Calculated properties

PET-MAD-S 1.6 (machine-learned potential) gives ordered CsCd0.5Hg0.5F3 in Fm-3m, #225 a VRH shear modulus G of 20.37 GPa, a VRH Young's modulus of 54.80 GPa, an ω_max(Γ) of the simulation cell of 460.0 cm⁻¹ and a mixing energy relative to CsHgF3 and CsCdF3 in the Pm-3m structure of -0.619 meV atom⁻¹.

SevenNet-l3i5 (machine-learned potential) predicts that In5GaPSb2As3 in Cm, #8 has a VRH shear modulus G of 20.32 GPa, a VRH Young's modulus of 53.11 GPa, an ω_max(Γ) of the simulation cell of 315.4 cm⁻¹ and a mixing energy relative to In5GaPSb5 and In5GaPAs5 in the Cm structure of -2.209 meV atom⁻¹.

SevenNet-l3i5 (machine-learned potential) predicts that ordered Mg0.375Cd0.125Zn0.5O in R-3m, #166 has a VRH shear modulus G of 55.07 GPa, a VRH Young's modulus of 148.2 GPa, an elastic modulus C11 of 250.6 GPa, an elastic modulus C12 of 125.5 GPa, an elastic modulus C13 of 106.5 GPa and an elastic modulus C33 of 257.6 GPa.

PET-OMAD-S (machine-learned potential) predicts that ordered InSb0.5As0.5 in P-4m2, #115 has a VRH shear modulus G of 21.59 GPa, a VRH Young's modulus of 55.85 GPa, a mixing energy relative to InSb and InAs in the F-43m structure of 17.16 meV atom⁻¹, a Poisson's ratio νH in the Hill approximation of 0.293, a longitudinal wave velocity of the polycrystalline aggregate of 3.617 km s⁻¹ and a shear sound speed (polycrystalline) of 1.956 km s⁻¹.

MACE-MPA-0 (machine-learned potential) gives Li3Al2GaO6 in C2/m, #12 a VRH shear modulus G of 95.94 GPa, a VRH Young's modulus of 237.4 GPa, an ω_max(Γ) of the simulation cell of 643.6 cm⁻¹, a mixing energy relative to LiGaO2 and LiAlO2 in the R-3m structure of 3.078 meV atom⁻¹, a Poisson's ratio νH in the Hill approximation of 0.237 and a longitudinal wave velocity of the polycrystalline aggregate of 8.473 km s⁻¹.

SevenNet-0 (machine-learned potential) gives Fe2CoNi in Cm a VRH shear modulus G of 42.42 GPa, a VRH Young's modulus of 112.8 GPa, a Poisson's ratio νH in the Hill approximation of 0.330, a longitudinal wave velocity of the polycrystalline aggregate of 4.395 km s⁻¹, a shear sound speed (polycrystalline) of 2.216 km s⁻¹ and a θD from the mean sound velocity of 332.4 K.

MACE-MPA-0 (machine-learned potential) gives In3Al2GaP2As4 in C2, #5 a VRH shear modulus G of 28.32 GPa, a VRH Young's modulus of 74.32 GPa, an ω_max(Γ) of the simulation cell of 376.9 cm⁻¹, a mixing energy relative to In3Ga3P2As4 and In3Al3P2As4 in the P2 structure of 2.693 meV atom⁻¹, a Poisson's ratio νH in the Hill approximation of 0.312 and a HV (empirical estimate) of 4.276 GPa.

SevenNet-0 (machine-learned potential) predicts that SrCaPd2In in Cc has a VRH shear modulus G of 13.66 GPa, a VRH Young's modulus of 37.61 GPa, an ω_max(Γ) of the simulation cell of 155.7 cm⁻¹, a mixing energy relative to Sr2Pd2In and Ca2Pd2In in the C2/c structure of 7.766 meV atom⁻¹, a Poisson's ratio νH in the Hill approximation of 0.377 and a longitudinal wave velocity of the polycrystalline aggregate of 3.380 km s⁻¹.